Simulation summary

Formula & Symmetry & Method & Formation energy [eV/atom] \\
\hline
BaIrGeBi & P4/nmm, tetragonal & r²SCAN+rVV10 & -0.6 \\